First-principles data

| formula | functional | minimum interfacial distance [Å] | interface dipole Δ [eV] |
|---|---|---|---|
| Ag(110)/MnTe(0001) | r²SCAN+rVV10 | 2.85 | -1.09 |
| C2/m TaAs2(10-1) on Fm-3m SrSe(100) | r²SCAN+rVV10 | 3.08 | 0.73 |
| Ti3AlN(100)/NaMgAs(001) | r²SCAN+rVV10 | 2.36 | 2.04 |
| Ni3P(100)/Rh2S3(100) | r²SCAN+rVV10 | 2.11 | -0.27 |